- Ca2MgRh2Sn3 (Cm): r2SCAN imaginary part of the dielectric constant due to interband transitions at 0.5 eV 71, imaginary part of the dielectric constant due to interband transitions at 0.75 eV 44, imaginary part of the dielectric constant due to interband transitions at 1 eV 26, imaginary part of the dielectric constant due to interband transitions at 1.25 eV 18, imaginary part of the dielectric constant due to interband transitions at 1.5 eV 13, imaginary part of the dielectric constant due to interband transitions at 2 eV 13
- lithium hexafluoroarsenate (No. 148): r²SCAN+SOC valence-band spin splitting 0.00 meV, VB spin-splitting coefficient α 0.00 eV Å, spin-splitting energy ΔE (CB) 0.00 meV, spin-splitting strength α in the conduction band 0.00 eV Å
- Mg14NiVO16 (No. 123): r²SCAN+U shifted to the HSE06 gap long-wavelength refractive index 1.74, high-frequency dielectric constant 3.02, optical constant n at 589 nm 1.76, double refraction at long wavelengths 0.019, birefringence value (Δn) at λ = 589 nm 0.022, Abbe number 51
- Ba3Hf2ZrO9 (No. 164): r2SCAN average electron effective mass 0.54 m0
- Sr2Mg2Au (No. 15): r2SCAN modulus of elasticity in shear 10.8 GPa, Young's modulus E 28.7 GPa, Poisson coefficient 0.34, ρ_calc 4.54 g cm⁻³, bulk modulus (K) 27.9 GPa, elastic anisotropy index Aᵁ 2.3
- colusite-type Cu13TiSb3S16: r2SCAN mean net atomic charge of Cu from Bader analysis 0.54 e, mean net atomic charge of Ti from Bader analysis 1.64 e, mean net atomic charge of Sb from Bader analysis 1.45 e, mean net atomic charge of S from Bader analysis -0.81 e
- Sc2AgIn5 (Pbam): r2SCAN L* 85, color coordinate a* -1, CIE 1976 b* coordinate 8, C* 8
- Mg3TaRh4 (No. 166): r2SCAN (remark: metallic, and in good metals electrons carry most of the heat) electron thermal conductivity ke at room temperature (WF law) 75 W/m·K, K/G 1.97, speed of sound (longitudinal) 5.37 km/s, transverse wave speed cT 2.95 km/s, average elastic wave velocity vm 3.29 km/s, Debye temperature θD 398 K, amorphous limit of the lattice thermal conductivity 1.0 W/m·K
- Zr2TiPd (P4/mmm): r2SCAN shortest Zr–Pd distance 2.91 Å, shortest Zr–Ti distance 2.95 Å
- Ti5Mn4Ga (No. 123): r2SCAN imaginary part of the dielectric constant due to interband transitions at 0.5 eV 39, imaginary part of the dielectric constant due to interband transitions at 0.75 eV 35, imaginary part of the dielectric constant due to interband transitions at 1 eV 35, imaginary part of the dielectric constant due to interband transitions at 1.25 eV 26, imaginary part of the dielectric constant due to interband transitions at 1.5 eV 25, imaginary part of the dielectric constant due to interband transitions at 2 eV 25
- Li8CdGa2 (No. 166): r2SCAN EFG tensor eigenvalue Vzz for Ga -1.49 ×10²¹ V/m², EFG asymmetry parameter η at the Ga site 0.00, unsigned quadrupole coupling constant (QCC) of Ga 6.18 MHz, highest ν_NQR(Ga) 3.09 MHz
- Hf5NbRh4 (No. 123): r2SCAN mean net atomic charge of Hf from Bader analysis 1.40 e, mean net atomic charge of Nb from Bader analysis -0.53 e, mean net atomic charge of Rh from Bader analysis -1.61 e
- SrAg2Zn3 (No. 191): r2SCAN modulus of elasticity in shear 27.7 GPa, Young's modulus E 73.2 GPa, Poisson coefficient 0.32, ρ_calc 7.06 g cm⁻³, bulk modulus (K) 67.1 GPa, elastic anisotropy index Aᵁ 0.08
- Tl3Ac2ScSe6 (No. 12): r²SCAN+rVV10 calculated minimum direct energy gap 1.85 eV, calculated Eg^SOC 1.44 eV
- SnV3Br8 (No. 166): HSE06 calculated E_gap 3.2 eV
- Dy2BiO2 (No. 139): r2SCAN 2p-projected electron count per O site in the occupied bands 4.8, O 2p-band center vs. EF (occupied states) -4.91 eV